First-principles data

| formula | space group | case | theory | result |
|---|---|---|---|---|
| wurtzite AlN | - | +1% strain along the [0001] axis, no transverse cell relaxation | MEAM (force field) | energy relative to the unstrained cell 1.157 meV/atom; uniaxial stress, positive in tension 3.540 GPa |
| SnMoS₄ | Cm, no. 8 | (100) plane strained biaxially by +4.5%, remaining dimensions unchanged | LDA | density of states within about 0.2 eV of the Fermi level 0.409 states/eV per atom; energy relative to the unstrained cell 34.97 meV/atom; mean in-plane stress, positive in tension 5.633 GPa |